Computed values

When WBr2Cl4 in P-1 is calculated with HSEsol, the theoretical band gap is 2.06 eV.
We ran HSE06 on Bi11Sb in P3m1 and found that its theoretical band gap is 0.00 eV.